DFT results

With HSE06-D3(BJ)//r²SCAN+rVV10 with a CCSD(T) cluster correction, we obtain for the etch step (*Si)3Si• + SF4(g) → (*Si)3SiF + SF3(g) (the dangling bond taking F from SF4) on (111)-oriented silicon in which every top surface atom carries one H atom (1.15 nm² cell) (remark: this method missed its lab check on barriers; its electronic state is in doubt; semilocal DFT tends to lower or remove radicals' barriers) a reverse barrier (from the adsorbed products) of 2.28 eV.
With ωB97M-V//ωB97X-D3(BJ), we obtain for gaseous Zn(acac)⁻ (anion of: (acetylacetonato)zinc) a ground-state spin multiplicity of 1.
Calculations on Sb on Si's site in 3C-SiC (F-43m) (charge +1, no free-carrier scattering, 1e20 defects/cm³) with r²SCAN + T-matrix and Boltzmann transport (remark: this method missed its lab check on dopants that give free carriers; the defect's scattering is probably a little low) yield a mean phonon-defect scattering rate (2 THz) of 1.0 ns⁻¹, a mean phonon-defect scattering rate (3 THz) of 9.4 ns⁻¹, a mean phonon-defect scattering rate (4 THz) of 95 ns⁻¹, a mean phonon-defect scattering rate (6 THz) of 220 ns⁻¹, a mean phonon-defect scattering rate (8 THz) of 77 ns⁻¹ and a mean phonon-defect scattering rate (12 THz) of 59 ns⁻¹.
Calculations on an O atom (neighbours Ga at 1.91 Å (which has 4 O), Ga at 1.95 Å (4 O), In at 2.23 Å (5 O), In at 2.30 Å (4 O); 2.88 Å from the defect) at an O vacancy (charge +1; the missing O was bonded to 3 In and 1 Ga; nearest metals In at 2.4 Å, In at 2.4 Å, In at 2.6 Å, Ga at 2.9 Å and Zn at 3.1 Å) in amorphous mixed oxide of indium, gallium and zinc in the atomic proportions 1:2:1 with HSE06 on r²SCAN geometries (remark: a learned potential made the glass; it may ionize in a larger cell; this form is never the stable one in HSE06) yield a net s spin on the atom (in its PAW sphere) of 0.016 electrons and a net p spin on the atom (in its PAW sphere) of 0.062 electrons.
Calculations on the sigma-3 [1-10] tilt boundary joining the (552) plane of one bcc Ta grain to the (112) plane of the other with r²SCAN + Landauer transport (remark: this method missed its lab check; may depend on the cell's size; may not be converged) yield a specific resistance of 1.18 fΩ m², a mean electron reflection probability (incident from the (552) grain) of 66.8 %, a mean electron reflection probability (incident from the (112) grain) of 67.1 % and a Landauer conductance per area of 0.5678 ×10¹⁵ S/m².
With r²SCAN, we obtain for an O atom (bonded to 2 In, 1 Ga and 1 Zn at 1.82 to 2.17 Å) in amorphous mixed oxide of indium, gallium and zinc in the atomic proportions 10:1:1 (defect-free, quenched sample 1) (remark: such values missed their lab check; a learned potential made the glass) a quadrupole coupling C_Q of ¹⁷O of -2.14 MHz and a field-gradient asymmetry η of 0.62.
Calculations on a freestanding (011)-oriented ZrO2 thin film 8 cation layers thick, cut from the ferroelectric orthorhombic Pca2_1 phase (polar axis c, with 2 H2O taken up on each face and 1 × (H⁺ taken off on the positive face and H⁺ added on the negative face) per 38 Å² cell) with PBEsol on r²SCAN+rVV10 geometries (remark: not checked against measurements; rough, as the bare film leaves this phase) yield an energy change from the bare film (per cell, taking up H2O, negative if favorable) of -4.618 eV.
Calculations on a surface O atom (bonded to Si, and to Zr of the adsorbate; 0.1 Å above the adsorbate-free surface's top heavy atom) beside reacted Zr(NEt2)4 (turned into C16H42N4Zr (with H2 from the slab, on O)) on α-cristobalite SiO2(101) with 4.9 single silanols per nm² (coverage 0.61 per nm²) with PBEsol ΔSCF on r²SCAN+rVV10 geometries (remark: its lab check passed, but had no case like this; other products may be lower) yield a core-level O 1s binding energy (from the vacuum level of the adsorbate-free surface, calibrated to one measured line) of 536.28 eV and a core-level O 1s binding-energy shift (relative to the substrate's own line) of -1.66 eV.
Calculations on Cl adatom on the Si-terminated (10-12) surface of NbSi2 with detailed balance with unit sticking on optB88-vdW//rev-vdW-DF2 (remark: the same calculation in rev-vdW-DF2 missed its lab check on binding energies) yield a log10 of the desorption rate constant in s⁻¹ (200 °C) of -24.2, a log10 of the desorption rate constant in s⁻¹ (300 °C) of -17.5 and a log10 of the desorption rate constant in s⁻¹ (400 °C) of -12.7.
With transition-state theory on optB88-vdW//r²SCAN+rVV10, we obtain for the reaction TaCl5 → TaCl4* + Cl* at a full inhibitor layer of aniline (bound by aniline → C6H6N* + ½ H2; 5.4 per nm²) on clean Cu(111) surface (1.48 nm² cell, gas at 10 Pa) (remark: not checked against measurements; a surface atom is drawn up, over an unknown barrier; from a constrained structure, not a true saddle; its electronic state is in doubt; with estimated vibrations) a Arrhenius activation energy of the reaction from the adsorbed state (400 °C) of 2.39 eV, a log10 of the rate constant of the reaction from the adsorbed state in s⁻¹ (400 °C) of -5.1 and a log10 of the reaction probability per collision (400 °C) of -18.9.
Calculations on an O vacancy near the interface of amorphous HfO2 on amorphous InGaZnO4 (5.6 Å into the amorphous HfO2 from interface 2, total charge 0, reaction: the O vacancy + H2 → 2 H on its cations) with r²SCAN (remark: one path at one site in one model; the H2 is bound to the site; may include a change elsewhere in the stack; only H's modes are counted; not checked against measurements) yield a zero-point correction to the forward barrier (with hydrogen) of -0.146 eV, a zero-point correction to the forward barrier (with deuterium) of -0.103 eV, a zero-point correction to the reverse barrier (with hydrogen) of -0.149 eV, a zero-point correction to the reverse barrier (with deuterium) of -0.105 eV, a zero-point correction to the reaction energy (with hydrogen) of 0.003 eV and a zero-point correction to the reaction energy (with deuterium) of 0.002 eV.
With HSE06-D3(BJ) on r²SCAN+rVV10 geometries, we obtain for a vdW stack of 4 WS2 monolayers in AbA/BcB/AbA/BaB registry (sites lettered from the bottom, anions in capitals) (remark: not checked against measurements) an electrostatic potential step (vacuum above minus below) of 1.1 mV and an out-of-plane 2D polarization (positive upward) of 0.010 pC/m.
Calculations on a Ge-vacancy complex in diamond (C) (net spin 1 μB at charge +1 and 2 μB at charge 0) with DD-r²SCAN (remark: such values missed their lab check) yield an emission width at 0 K (electron capture at charge +1) of 0.21 eV and an emission width at 0 K (hole capture at charge 0) of 0.20 eV.
Calculations on a shorted capacitor of polar (Pca21) Hf0.5Zr0.5O2 (001) between Re(0001) electrodes (8 cation planes thick, ordered alloy, hcp Re strained to fit the film, abrupt single-domain model, polarization counted from cubic fluorite) with TASK on r²SCAN+rVV10 geometries (remark: the same calculation in r2SCAN+rVV10 missed its lab check; the electrode is strained by up to 5.5%; includes any change in the interface's bonding) yield a change in the electron barrier on polarization switching (pointing away from the electrode minus toward it) of -0.67 eV.
With PBEsol on HSE06 geometries, we obtain for an interstitial Ta atom in m-HfO2 (charge -2, spin 1/2, about C1 symmetry, nucleus: Ta with 5 O at 2.12 to 2.22 Å and 3 Hf at 2.56 to 2.84 Å, part of the defect and with the most spin) (remark: this charge is never the stable one) a net spin on the atom (in its Voronoi cell) of 0.423 electrons.
With r²SCAN, we obtain for HfO2:Si (6.25 cat%) in the monoclinic P21/c phase (clamped to the polar phase's (001) plane at -1% biaxial strain, in its own lowest orientation, one quasi-random Hf30Si2O64 cell) (remark: not checked against measurements; the monoclinic phase is strongly distorted) a mean static permittivity (at fixed strain) of 18.3, a static permittivity normal to the film (at fixed strain, with its long axis along the film's normal and its twofold axis in the film's plane) of 16.4, a mean optical permittivity of 4.46, a lowest principal static permittivity (at fixed strain) of 15.5, a middle principal static permittivity (at fixed strain) of 17.2 and a highest principal static permittivity (at fixed strain) of 22.1.